Simulation summary

a calculation of effective masses (r2SCAN on HSE06's structure, without spin-orbit coupling) gives Y2CS (space group R-3m, No. 166) an electron DOS mass of 0.57 m_e, a m*_DOS,h of 0.83 m_e, an average hole effective mass of 0.49 m_e, a minimum energy separation to the next conduction band for states near the CBM of 3.85 eV, a m*e along the lightest axis of 0.17 m_e and an electron effective mass in the heaviest direction of 0.23 m_e.
r²SCAN gives Sc3Al5O12 (space group Ia-3d, No. 230) an electron DOS mass of 1.77 m_e, a m*_DOS,h of 8.47 m_e, a minimum energy separation to the next conduction band for states near the CBM of 0.13 eV, a m*e along the lightest axis of 1.87 m_e, an electron effective mass in the heaviest direction of 1.87 m_e and an energy separation between the CBM and the opposite-spin conduction band edge of 0.00 eV.
r2SCAN+rVV10, without spin-orbit coupling, at 300 K gives In3AlAs4 (space group P-43m) an electron DOS mass of 0.06 m_e and a m*_DOS,h of 2.01 m_e.
a calculation of effective masses (r2SCAN on HSE06's structure, without spin-orbit coupling) predicts that Ca4Bi2O9 (space group P-3c1, No. 165) has an electron DOS mass of 0.51 m_e, a m*_DOS,h of 7.22 m_e, an average hole effective mass of 3.88 m_e, a minimum energy separation to the next conduction band for states near the CBM of 0.42 eV, a m*e along the lightest axis of 0.53 m_e and an electron effective mass in the heaviest direction of 0.53 m_e.